First-principles data

- Ca1 La2 O6 Zr1 [#148]: DFT-PBEsol computed smallest direct gap 4.226 eV
- Ge1 Ru1 Si1 [#129]: BLYP lowest zone-center optical phonon frequency (negative if imaginary) 84.34 cm-1
- InB2P2As [P3m1], Ge substituting for As, 1 in 4: hybrid DFT (HSE06) substitution energy 0.3 eV
- Ba5As2 [C2/c], Sr substituting for Ba (4-fold site), 5% Sr: DFT (r2SCAN) DOS near EF (about ±0.4 eV) 0.838 states/eV per atom
- Al1 Fe4 Hf1 [#216], neutral Hf_Al defect, 24-atom supercell: DFT (r2SCAN) DOS near EF (about ±0.4 eV) 0.624 states/eV per atom, DOS spin polarization near EF -9.71 %, total spin moment ms of the cell 29.23 μ_B, largest single-site spin moment (m_max) 2.263 μ_B
- Mo1 Os2 Te8 W3 [#1]: PBEsol+U harmonic average of the effective mass of holes over crystal directions 0.530 m0
- Ca3 In4 Ni4 [#217]: DFT-PBEsol E_form -0.3 eV/atom
- Ag1 B1 Hg2 Se4(100) slab [#82], d_slab = 14.4 Å: DFT (LDA) (remark: doubtful: it includes the strain energy of another functional's geometry) surface formation energy 0.6 J/m²